Computed values

| compound | system | functional | remark | result |
|---|---|---|---|---|
| bilayer of GaSe-type Ga2SSe (Se-Ga-Ga-S from the bottom) on PtSe2 in AbC AbbA stacking | stacking listed bottom to top, anions in uppercase, layers strained to a common in-plane lattice constant | HSE06 on r²SCAN+rVV10 geometries | not checked against measurements | valence band maximum relative to the vacuum above (at 0.21 of the way from Γ to K) -6.056 eV; share of the valence band maximum on layer 1 from the bottom 61 %; share of the valence band maximum on layer 2 from the bottom 39 %; conduction band minimum relative to the vacuum above (at 0.44 of the way from Γ to M) -4.192 eV; share of the conduction band minimum on layer 1 from the bottom 96 %; share of the conduction band minimum on layer 2 from the bottom 4 % |
| bilayer of α-In2Se3-type Al2Te3 (fourfold side down) in AbBcA BaAcB stacking | stacking sequence read from the bottom up, capital letters denote anions | rev-vdW-DF2 with spin-orbit coupling | not checked against measurements; rough, as the gap is nearly or fully closed | valence band maximum relative to the vacuum above (at Γ) -5.642 eV; share of the valence band maximum on layer 1 from the bottom 0.00 %; share of the valence band maximum on layer 2 from the bottom 100 %; conduction band minimum relative to the vacuum above (at 0.91 of the way from Γ to M) -5.627 eV; share of the conduction band minimum on layer 1 from the bottom 96 %; share of the conduction band minimum on layer 2 from the bottom 4 % |
| a parallel bilayer of WSi2N4 in AbBcBbA BcCaCcB stacking | at -4% biaxial strain, sites lettered from the bottom, anions in capitals | optB86b-vdW | not checked against measurements | valence band maximum relative to the vacuum above -5.712 eV; conduction band minimum relative to the vacuum above -3.195 eV |
| AbbA CbbC-stacked GaSe-type In2SeTe bilayer, upper layer Se-In-In-Te and lower layer Te-In-In-Se from the bottom | stacking sequence read from the bottom up, capital letters denote anions | HSE06 on r²SCAN+rVV10 geometries | not checked against measurements | valence band maximum relative to the vacuum above (at 0.12 of the way from Γ to K) -5.636 eV; share of the valence band maximum on layer 1 from the bottom 50 %; share of the valence band maximum on layer 2 from the bottom 50 %; conduction band minimum relative to the vacuum above (at Γ) -4.150 eV; share of the conduction band minimum on layer 1 from the bottom 50 %; share of the conduction band minimum on layer 2 from the bottom 50 % |
| 6-layer WS2 stacked as AbA BcB CaC AbA BcB AbA (anion sites upper case, cation sites lower case) | stacking sequence read from the bottom up, capital letters denote anions | r²SCAN+rVV10 | not checked against measurements | valence band maximum relative to the vacuum above (at Γ) -5.311 eV; share of the valence band maximum on layer 1 from the bottom 0.00 %; share of the valence band maximum on layer 2 from the bottom 3 %; share of the valence band maximum on layer 3 from the bottom 15 %; share of the valence band maximum on layer 4 from the bottom 35 %; share of the valence band maximum on layer 5 from the bottom 38 % |
| a bilayer of MoSSe (S-Mo-Se from the bottom) on MoSSe (Se-Mo-S from the bottom) in AbA BcB stacking | at -2% biaxial strain, sites lettered from the bottom, anions in capitals | HSE06 on r²SCAN+rVV10 geometries | not checked against measurements | valence band maximum relative to the vacuum above (at Γ) -5.238 eV; share of the valence band maximum on layer 1 from the bottom 48 %; share of the valence band maximum on layer 2 from the bottom 52 %; conduction band minimum relative to the vacuum above (at 0.53 of the way from Γ to K) -3.553 eV; share of the conduction band minimum on layer 1 from the bottom 60 %; share of the conduction band minimum on layer 2 from the bottom 40 % |
| AgSbP2S6 monolayer with the CuInP2S6 prototype structure | relaxed from a polar initial structure | DFT (r2SCAN) | not checked against measurements; it has no polar well | valence band maximum relative to the vacuum above -6.079 eV; conduction band minimum relative to the vacuum above -4.136 eV |
| bilayer of GaSe-type GaInS2 (S-In-Ga-S from the bottom) on PtSe2 in AbC BaaB stacking | stacking listed bottom to top, anions in uppercase, layers strained to a common in-plane lattice constant | HSE06 on r²SCAN+rVV10 geometries | not checked against measurements | valence band maximum relative to the vacuum above (at Γ) -5.674 eV; share of the valence band maximum on layer 1 from the bottom 100 %; share of the valence band maximum on layer 2 from the bottom 0.00 %; conduction band minimum relative to the vacuum above (at 0.44 of the way from Γ to M) -3.715 eV; share of the conduction band minimum on layer 1 from the bottom 95 %; share of the conduction band minimum on layer 2 from the bottom 5 % |
| a bilayer of GaSe-type Ga2SeTe (Se-Ga-Ga-Te from the bottom) on GaSe-type Ga2SeTe (Te-Ga-Ga-Se from the bottom) in AbbA CbbC stacking | sites lettered from the bottom, anions in capitals | rev-vdW-DF2 with spin-orbit coupling | not checked against measurements | valence band maximum relative to the vacuum above (at Γ) -4.980 eV; share of the valence band maximum on layer 1 from the bottom 50 %; share of the valence band maximum on layer 2 from the bottom 50 %; conduction band minimum relative to the vacuum above (at Γ) -4.224 eV; share of the conduction band minimum on layer 1 from the bottom 50 %; share of the conduction band minimum on layer 2 from the bottom 50 % |
| monolayer NbOBr2 in the NbOI2 structure | ε_halogen-bridged = +2%, other axis fixed, relaxed from a polar start | DFT (LDA) | not checked against measurements; it has no polar well | valence band maximum relative to the vacuum above -5.792 eV; conduction band minimum relative to the vacuum above -5.209 eV |
| a bilayer of GaSe-type GaInSe2 (Se-Ga-In-Se from the bottom) on ZrSe2 in AbC AccA stacking | sites lettered from the bottom, anions in capitals, strained to a common lattice | rev-vdW-DF2 | not checked against measurements | valence band maximum relative to the vacuum above -6.095 eV; conduction band minimum relative to the vacuum above -5.501 eV |
| bilayer of BiTeI (Te-Bi-I from the bottom) in AbC BaC stacking | stacking sequence read from the bottom up, capital letters denote anions | DFT (LDA) | not checked against measurements | valence band maximum relative to the vacuum above -5.926 eV; conduction band minimum relative to the vacuum above -4.754 eV |
| bilayer of BiTeBr (Te-Bi-Br from the bottom) in AbC AcB stacking | stacking sequence read from the bottom up, capital letters denote anions | DFT (LDA) | not checked against measurements | valence band maximum relative to the vacuum above -6.557 eV; conduction band minimum relative to the vacuum above -5.531 eV |
| SnS-type monolayer of PbSnTe2 (Sn and Te above, Pb and Te below) | relaxed from a polar initial structure | r²SCAN+rVV10 | not checked against measurements | valence band maximum relative to the vacuum above (at 0.83 of the way from Γ to X) -4.516 eV; conduction band minimum relative to the vacuum above (at 0.83 of the way from Γ to Y) -3.384 eV |
| α-In2Se3-type GaInS3 QL, atomic order S-Ga-S-In-S (bottom first) | reversed state with the fourfold cation uppermost, in-plane lattice held at the polar value, polar state having the fourfold cation beneath | DFT (r2SCAN) | not checked against measurements | valence band maximum relative to the vacuum above -5.970 eV; conduction band minimum relative to the vacuum above -3.946 eV |